## hexagonal ZrMnO3 (P63cm)
r2SCAN+U results
remark: the magnetic order is undecided
magnetization M: 0.3 μB per atom

## rhombohedral VCrFe2O6 (R3)
r2SCAN+U results
theoretical direct band gap: 1.05 eV